DFT results

| Formula | Space group | Theory | Ta local moment [Bohr magnetons] | Nb local moment [Bohr magnetons] | Fe local moment [Bohr magnetons] |
|---|---|---|---|---|---|
| ordered Ta₀.₅Nb₀.₅Fe | Fm3̄m, No. 225 | r2SCAN | -0.36 | -0.36 | 1.70 |